When (CH3)3CNH2(a) → CH3C(CH2)(CH3)NH2(a) + H(a) on Rh(111) precovered with 1.3 hexafluoroacetylacetonato ligands/nm² (1.57 nm² cell, hfac: hexafluoroacetylacetonate) is calculated with RPBE//rev-vdW-DF2, the activation barrier from the adsorbed reactant is 0.75 eV. We ran RPBE//rev-vdW-DF2 on decomposition of adsorbed Ir(CH2CHCH2)(CO)2 to adsorbed Ir(CH2CHCH2)(CO) and adsorbed CO on the Ir(100) surface and found that its activation barrier from the adsorbed reactant is 0.06 eV.